Computed values

r²SCAN run on ruthenium aluminide (RuAl) (#221), [100] tensile test at a constant confining pressure of 4 GPa, other stresses relaxed, stress and strain measured from the hydrostatically compressed state finished: minimum acoustic wave modulus ρv_min² (15% strain in tension) = 57.0 GPa